DFT results

monoclinic Hf<sub>2</sub>Zr<sub>2</sub>Si<sub>4</sub>Se<sub>3</sub>S (Cm)
functional: DFT-PBE
lattice constant a: 7.221 Å
length of lattice vector b: 7.221 Å
c: 9.081 Å

CdZnSnO4 (Pmma), Ga substituting for Sn, 1 in 4
functional: PBE+D3
remark: doubtful: it includes the strain energy of another functional's geometry
substitution energy: 0.87 eV

hexagonal HfZr<sub>3</sub>(0001) surface (P6<sub>3</sub>/mmc), 10.2 Å thin film
functional: PW91
mean density of states in a window of roughly ±0.2 eV centred on E<sub>F</sub>: 1.459 states/eV per atom

tetragonal CsKH<sub>2</sub>F<sub>4</sub>(100) surface (I422), 11.9 Å thin film
functional: DFT-PBEsol
separation of the film's two opposite outermost atomic planes: 10.67 Å

hexagonal HCdOCl (P6<sub>3</sub>mc)
functional: DFT-PBE
theoretical widest gap in the density of states around E<sub>F</sub>: 2.579 eV
theoretical HOMO-LUMO gap: 2.579 eV

orthorhombic WMo<sub>2</sub>(010) surface (Cmmm), 19.8 Å thin film
functional: EAM (force field)
E<sub>surf</sub>: 2.46 J m⁻²

hexagonal Ni<sub>2</sub>Ge(10-10) surface (P6<sub>3</sub>/mmc), 13.8 Å thin film
functional: DFT (LDA)
mean density of states in a window of roughly ±0.2 eV centred on E<sub>F</sub>: 0.672 states/eV per atom

monoclinic TiSiCO<sub>6</sub> (P2)
functional: DFT-PBEsol
mean atomic volume: 13.4 Å^3/atom

trigonal InGaN<sub>2</sub>(11-20) surface (P3m1), 5.0 Å thin film
functional: DFT-PBEsol
IP: 5.34 eV

trigonal SnSi<sub>4</sub>C<sub>5</sub> (P3m1), In-for-Sn substitution, site fraction 1/4
functional: MACE-MPA-0 (machine-learned potential)
substitution energy: 0.24 eV

face-centered tetragonal In(001) surface, 13.6 Å thin film
functional: r2SCAN+D3(BJ)
remark: doubtful: it includes the strain energy of another functional's geometry
E<sub>surf</sub>: 0.56 J m⁻²
measured: In (I4/mmm): mean surface energy = 0.63 J/m² (generally measured just below melting point)

orthorhombic WMoTe<sub>4</sub> (Pmn2<sub>1</sub>)
functional: r2SCAN+rVV10
theoretical E<sub>gap</sub>: 0.00 eV

Au(110) surface, 22.9 Å thin film
functional: PET-OMAD-S (machine-learned potential)
E<sub>surf</sub>: 1.22 J m⁻²
measured: Au (Fm-3m): mean surface energy = 1.35 J/m² (solid-vapor)

CsSrCl3 (Cmcm), (110) surface, 4.1 Å film
functional: PBE+D3
IP: 6.16 eV

orthorhombic ZrTiSn<sub>2</sub> (Pmn2<sub>1</sub>), Pb-for-Sn substitution (10-fold site), site fraction 1/16
functional: DFT (r2SCAN)
mean density of states in a window of roughly ±0.4 eV centred on E<sub>F</sub>: 0.501 states/eV per atom

MgGeO3 (C2/m), (001) surface, 22.9 Å film
functional: DFT-PBE
IP: 6.26 eV

monoclinic Zr<sub>2</sub>Se<sub>3</sub>Te (Cm), nanosheet, number of layers: 2
functional: DFT (LDA)
remark: doubtful
mean density of states in a window of roughly ±0.2 eV centred on E<sub>F</sub>: 0.157 states/eV per atom

tetragonal AgCuIn<sub>4</sub> (I422), Cd-for-Ag substitution, site fraction 1/4
functional: DFT-PBEsol
substitution energy: 0.42 eV

zinc-blende AlP (F-43m), (110) surface, 9.7 Å film
functional: WC
electron affinity χ: 4.59 eV

rocksalt YS(001) surface, 16.4 Å thin film
functional: DFT (LDA)
mean density of states in a window of roughly ±0.2 eV centred on E<sub>F</sub>: 0.415 states/eV per atom

trigonal Mo<sub>3</sub>CrN<sub>4</sub>(10-10) surface (P-3m1), 9.7 Å thin film
functional: DFT-PBEsol
remark: doubtful
E<sub>surf</sub>: 2.24 J m⁻²

CdHgIr2O6 (Amm2)
functional: DFT-PBE
E<sub>form</sub>: -0.60 eV/atom

tetragonal Ag<sub>2</sub>CdO<sub>4</sub> (I4<sub>1</sub>/amd), neutral Ag vacancy defect, 28-atom supercell
functional: SCAN
highest spin moment of any atom: 0.585 Bohr magnetons

wurtzite AlAs, neutral As self-interstitial, 48-atom supercell
functional: PBE+D3(BJ)
total spin moment m<sub>s</sub> of the cell: 1 Bohr magnetons
highest spin moment of any atom: 0.138 Bohr magnetons

trigonal Cd<sub>3</sub>SeTe<sub>2</sub> (P3m1), Bi-for-Te substitution (site 3 of 4), site fraction 1/12
functional: DFT (LDA)
remark: doubtful: the moment doesn't fit the electron count, so bands are partly filled on this k-mesh
theoretical HOMO-LUMO gap: 0.000 eV

trigonal ScGe<sub>2</sub>SbS<sub>5</sub> (P3m1), nanosheet, number of layers: 2
functional: hybrid DFT (HSE06)
remark: doubtful: the step to a band edge, which was taken from another method's bands, may not hold here
WF: 6.72 eV

GaP, Ge-for-P substitution, dopant: Ge, 12.5%
functional: DFT-PBEsol
lattice constant a: 5.469 Å
average bond length at the dopant site (4 nearest neighbors): 2.395 Å
volume change per atom: 1.646 %

InP(110) surface, 10.4 Å thin film
functional: DFT-PBEsol
mean nearest-neighbour distance: 2.528 Å
separation of the film's two opposite outermost atomic planes: 8.765 Å
min. internuclear distance: 2.508 Å

orthorhombic Sn<sub>2</sub>Ge<sub>2</sub>HfSi<sub>3</sub>O<sub>16</sub> (Pmm2)
functional: DFT-PBEsol
effective mass of electrons: 0.30 m0

MnPd (Pm-3m)
functional: DFT (LDA)
highest spin moment of any atom: 3.543 Bohr magnetons
measured: MnPd (CuAuI type, P4/mmm): ordered moment = 4.4 μB (for Mn, 298 K, neutron diffraction)

hexagonal NiSb(10-10) surface, 13.7 Å thin film
functional: DFT (LDA)
E<sub>surf</sub>: 1.25 J m⁻²

trigonal In<sub>2</sub>NP(11-20) surface (P3m1), 3.9 Å thin film
functional: WC
electron affinity χ: 3.67 eV